[DFT (r2SCAN)] Zr6PdBi2 in P31m, neutral vacancy on the zirconium sublattice (V_Zr) (13-fold site), 27-atom cell, μ_i = μ_i(pure element): formation enthalpy = 2.37 eV